Simulation summary

Formula	System	Functional	Remark	Binding energy of occupied level 7, counted from the highest, with levels of like energy grouped [eV]	Binding energy of occupied level 8, counted from the highest, with levels of like energy grouped [eV]	Binding energy of occupied level 9, counted from the highest, with levels of like energy grouped [eV]	Binding energy of occupied level 10, counted from the highest, with levels of like energy grouped [eV]	Binding energy of occupied level 11, counted from the highest, with levels of like energy grouped [eV]	Binding energy of occupied level 12, counted from the highest, with levels of like energy grouped [eV]
gaseous HfCp2Me2	name: bis(cyclopentadienyl)dimethylhafnium	G0W0@ωB97X-D3(BJ)//ωB97X-D3(BJ)	not checked against measurements	13.2	13.3	13.9	14.0	17.6	18.1
gaseous Si(OEt)3	name: triethoxosilicon	G0W0@ωB97X-D3(BJ)//ωB97X-D3(BJ)	not checked against measurements	13.4	13.7	14.0	14.3	14.7	15.9
gaseous Hf(OMe)4(SMe2)	name: (dimethyl sulfide)tetramethoxohafnium	G0W0@ωB97X-D3(BJ)//ωB97X-D3(BJ)	not checked against measurements	11.9	13.1	14.4	14.4	14.7	14.8
gaseous RhMeCl2	name: dichloro(methyl)rhodium	G0W0@ωB97X-D3(BJ)//ωB97X-D3(BJ)	not checked against measurements; a ground state's spin is unsure	11.5	11.9	12.0	12.0	12.3	12.4